PBEsol on rescaled r²SCAN geometries run on Ti (space group P63/mmc), freestanding NW (wire axis ∥ [2-1-10], D = 0.47 nm), 3 atoms per period (remark: not checked against measurements) finished: excess energy with respect to bulk at 0 K = 2.085 eV per atom, effective surface energy γ_eff at 0 K (excess energy per nominal area) = 2.34 J m⁻²
PBEsol on rescaled r²SCAN geometries run on TaC (space group Fm-3m), free-standing 1.16 nm thick (111) film, 9 atomic layers, both faces Ta-terminated (remark: not checked against measurements) finished: per-atom excess energy E_exc vs. bulk (0 K, extra atoms vs. Ta metal) = 0.253 eV per atom, excess energy normalised by nominal surface area (T = 0 K, extra atoms referred to tantalum metal) = 2.14 J m⁻²